r²SCAN+rVV10 gives the etch step (*Ge)SiH2Cl + H(g) → *Ge• + SiH3Cl(g) (H• breaking the last Si-Ge back bond, from the Si side) on Ge(111) terminated with one H per outermost Ge atom (simulation cell with a 1.25 nm² cross-section parallel to the surface) a zero-point correction to the adsorption energy before reaction of 0.02 eV and a zero-point correction to the reaction energy (from the separated reactants to the separated products) of 0.19 eV.
r²SCAN+rVV10 gives the reaction Zr(NMe2)4 → Zr(NMe2)3* + NMe2* (dissociative adsorption) on bare anatase TiO2(101) (1.16 nm² cell) a zero-point correction to the adsorption energy before reaction of 0.03 eV and a zero-point correction to the reaction energy (from the separated reactants to the product) of 0.03 eV.
r²SCAN+rVV10 gives the ligand transfer F* + Al(CH3)3 → CH3* + AlF(CH3)2, which hands CH3 to the added Al atom (originally bonded to 5 F; already with 2 CH3 in place of as many F) on (01-12) face of α-AlF3 after addition of one AlF3 formula unit (simulation cell with a 1.92 nm² cross-section parallel to the surface) a zero-point correction to the adsorption energy before reaction of 0.01 eV.
r²SCAN+rVV10 gives the etch step (*C)3CH + I(g) → (*C)3C• + HI(g) (I• taking H) on diamond(111) with a full monolayer of H on the top C atoms, one each (simulation cell with a 0.88 nm² cross-section parallel to the surface) (remark: the gas has taken charge in one state, which semilocal DFT tends to put too low; without the halogen atom's spin-orbit coupling) a zero-point correction to the adsorption energy before reaction of -0.01 eV.